DFT results

DFT-r2SCAN run on monoclinic Hf₂ZnP (P2₁/m, monoclinic) finished: shear modulus = 83.9 GPa, Young's modulus = 212 GPa, Poisson ratio = 0.26, ρ_calc = 11.2 g/cm3, bulk modulus = 146 GPa, universal elastic anisotropy (AU) = 0.95
DFT-r2SCAN run on CaPt7Bi2P2 (I4/mmm) finished: 400–700 nm absorption cross section per volume of a sphere in water in the small-particle limit = 14 μm²/μm³, 700–1350 nm absorption cross section per volume of a sphere in water in the small-particle limit = 4.0 μm²/μm³